a collision-limit estimate on ωB97M-V//PBE0-D3(BJ) run on gas-phase reaction Ga(Me-amd) → Ga + Me-amd, Me-amd: N,N'-dimethylacetamidinato (remark: not checked against measurements) finished: upper bound on log10(k∞/s⁻¹) at 200 °C = -22.3, upper bound on log10(k∞/s⁻¹) at 300 °C = -15.6, upper bound on log10(k∞/s⁻¹) at 400 °C = -10.8
B2GP-PLYP-D3(BJ)//ωB97X-D3(BJ) run on gaseous TiF4, name: titanium tetrafluoride (remark: not checked against measurements) finished: IP_ad = 14.41 eV, vertical electron affinity (VEA) = 0.59 eV, adiabatic EA = 1.63 eV, first VDE of the corresponding monoanion = 2.57 eV
ωB97X-D3(BJ) run on gaseous IrO2H2⁺, singlet, cation of: dihydridodioxoiridium finished: Hirshfeld atomic charge of Ir = 0.86 e, charge on each oxygen atom by Hirshfeld partitioning = -0.06 e, charge on each hydrogen atom by Hirshfeld partitioning = 0.13 e
r2SCAN run on low-density amorphous structure of InGaZnO4 at 5.24 grams per cubic centimetre, Zn atom (bonded to 4 O; 3.98 Å from the defect) at an O vacancy holding one H (charge +1; as H on metal; the missing O was bonded to 1 In, 1 Ga and 1 Zn; nearest metals Zn at 1.8 Å, In at 2.0 Å, Ga at 2.8 Å, Zn at 3.0 Å and Zn at 3.3 Å) (remark: such values missed their lab check; a learned potential made the glass; the structure isn't a minimum in HSE06) finished: C_Q(⁶⁷Zn) = -13.8 MHz, asymmetry parameter η of the electric field gradient tensor = 0.78
HSE06 run on interstitial H in amorphous In-Ga-Zn oxide (In:Ga:Zn = 4:1:1), 174-atom sample no. 7 (remark: a learned potential made the glass; the activation energy is too high, to judge by measurements; corrected for the glass's own relaxation) finished: long-range diffusion barrier relative to the most stable site, q = +1 = 1.14 eV
PBEsol on r2SCAN+rVV10 geometries run on freestanding ZrO2 membrane with (110) faces and 8 cation layers, derived from the polar oIII polymorph (Pca2_1), c as the polar axis, uptake of 3 H2O per surface in a 37 Å² cell (remark: the same calculation in r2SCAN+rVV10 missed its lab check) finished: γ_surf (mean of both faces, relative to the crystal and free H2O at 0 K) = -0.41 J m-2, binding energy per adsorbed H2O relative to the pristine film (negative for favorable binding) = -1.496 eV
r2SCAN+rVV10 run on freestanding monolayer h-BN with adsorbed TaCl5, molecularly adsorbed at 0.74 per nm² (remark: not checked against measurements) finished: electronic adsorption energy ΔE_ads, exothermic negative = -0.46 eV
r2SCAN+rVV10 run on a free-standing (100) film of 6 cation layers cut from antipolar orthorhombic (Pbca) HfO2, indexed on a 10.0 × 5.2 × 5.0 Å cell, 1×2 cell, bare (remark: the same calculation in HSE06 missed its lab check; the k-mesh can miss a band edge) finished: mean bulk-based ionization potential (IP) of the top and bottom surfaces = 7.97 eV
r2SCAN-D4//ωB97X-D3(BJ) run on O⁻ formation from gaseous SbO(OH)2 by electron-induced ion-pair dissociation, leaving Sb(OH)2⁺ (remark: not checked against measurements) finished: thermochemical reaction threshold ΔE(0 K) = 9.35 eV
r2SCAN with HSE06 band edges run on ferroelectric LiTaO3, Al interstitial (Al_i) (remark: a lower state may be missing; the guest may have taken a host atom's site; such peaks were too low in GaN) finished: luminescence band maximum for radiative capture of a hole by the defect with charge +2 = 4.09 eV
DD-PBE0 on HSE06 geometries run on HfSiO4 (I4_1/amd, no. 141), silicon–oxygen divacancy (Vac_Si–Vac_O), charge -3, spin 1/2, about Cs symmetry, nucleus: O with 1 Si at 1.63 Å and 2 Hf at 2.19 Å, 2.19 Å from the atom with the most spin finished: ¹⁷O Fermi contact term = -15.0 MHz, anisotropic ¹⁷O hyperfine coupling constant b (A∥ = a + 2b) = -2.19 MHz, electric quadrupole interaction constant eQV_zz/h of O-17 = -3.44 MHz, integrated spin magnetization in the atom's Voronoi volume = 0.077 electrons
PBEsol on rescaled r2SCAN geometries run on NbP (I4_1md, no. 109), freestanding 0.78-nm-diameter nanowire oriented along the [110] direction, 14 atoms/cell, cell formula Nb7P7 finished: electronic density of states at the Fermi energy, N(EF) = 0.613 states/(eV atom)